## Mn3Hf2Si [C2/m]
r2SCAN results
magnetic moment per atom: 0.27 Bohr magnetons per atom

## CrCa7N6 [Pbcn]
r2SCAN results
magnetic moment per atom: 0.00 Bohr magnetons per atom

## UCu2KBr8 [P-1]
r2SCAN+U results
magnetic moment per atom: 0.08 Bohr magnetons per atom

## CrInAsO6 [P4_2nm]
r2SCAN+U results
magnetic moment per atom: 0.22 Bohr magnetons per atom

## Sn2IrY3 [Pnma]
r2SCAN results
magnetic moment per atom: 0.03 Bohr magnetons per atom

## Cu5PdNi2 [C2/m]
r2SCAN results
magnetic moment per atom: 0.00 Bohr magnetons per atom

## GaIn2La9 [P4/mmm]
r2SCAN results
magnetic moment per atom: 0.17 Bohr magnetons per atom

## FeYSi3 [I4mm]
r2SCAN results
magnetic moment per atom: 0.00 Bohr magnetons per atom

## Pd3SrO6 [Cmmm]
r2SCAN results
magnetic moment per atom: 0.00 Bohr magnetons per atom

## Cu2KCs2F7 [I4/mmm]
r2SCAN results
magnetic moment per atom: 0.00 Bohr magnetons per atom

## UK2RbTe4 [P2/m]
r2SCAN+rVV10 results
magnetic moment per atom: 0.00 Bohr magnetons per atom

## Li3FeIrO5 [P-1]
r2SCAN+U results
magnetic moment per atom: 0.00 Bohr magnetons per atom

## K5TcO4F2 [Amm2]
r2SCAN results
magnetic moment per atom: 0.00 Bohr magnetons per atom

## potassium iron(II) fluoride [Cmmm]
r2SCAN+U results
magnetic moment per atom: 0.00 Bohr magnetons per atom

## Co2La8N [C2/m]
r2SCAN results
magnetic moment per atom: 0.10 Bohr magnetons per atom

## cobalt metaphosphate [C2/c]
r2SCAN+U results
magnetic moment per atom: 0.00 Bohr magnetons per atom